Computed values

rhombohedral Al2CTe (R3m) / DFT (PBEsol) / a-axis length 3.627 angstrom / lattice parameter c 19.98 angstrom
Li3PSe4 (I-42m), Zn substituting for Li (site 2 of 2), 1 in 12 / PBE+D3(BJ) / calculated largest E_g near the Fermi energy 1.637 eV / calculated highest occupied to lowest unoccupied eigenvalue gap 0.000 eV
trigonal Mn9Cu3CN2 (P-3m1) / DFT (PBEsol) / theoretical density 7.627 g cm⁻³ / mean NN distance 2.025 angstrom / a-axis length 5.301 angstrom / lattice parameter c 6.488 angstrom / average distance from N to its 6 nearest neighbors 1.869 angstrom / average distance from C to its 6 nearest neighbors 1.884 angstrom
L10 NiCu (P4/mmm), (110) surface, 7.0 Å film / DFT (PBEsol) (remark: doubtful) / density of states within about 0.2 eV of the Fermi energy 1.384 states/eV per atom
orthorhombic Pd4Co2Si3 (Amm2) / DFT (PBEsol) / density of states within about 0.2 eV of the Fermi energy 0.602 states/eV per atom / spin polarisation near the Fermi level -19.43 % / maximum local spin moment 0.368 μ_B
tetragonal RhCuAl4 (I422) / PET-OMAD-S (machine-learned potential) / elastic stiffness coefficient c44 22.97 GPa / Poisson's ratio (Hill) 0.431
trigonal VTeSe (P3m1), freestanding sheet, 2 monolayers / PBE+D3(BJ) / magnetic moment per atom 0.3 μB/atom
trigonal ordered InP0.5As0.5 (P3m1), substitutional Ge impurity at the In site (GeIn) (next to 1 As and 3 P), 25% Ge doping / DFT (r2SCAN) / calculated highest occupied to lowest unoccupied eigenvalue gap 0.000 eV
orthorhombic AgBiSCl2 (100) surface (Cmcm), 4.0 Å slab / DFT (PBE) / electron affinity (EA) 4.6 eV
β-Ti3Au (Pm-3n), substitutional Zn impurity at the Au site (ZnAu), 1 out of 8 / PET-MAD-S 1.6 (machine-learned potential) / ΔE_sub 1.1 eV
monoclinic LuTaO4 (lutetium tantalate) (P2/c), (001) face, 10.5 Å slab / DFT (PBEsol) / calculated electronic band gap 3.5 eV
tetragonal Hf2TiN3 (I4/mmm) / DFT (PBE) / formation energy -1.7 eV/atom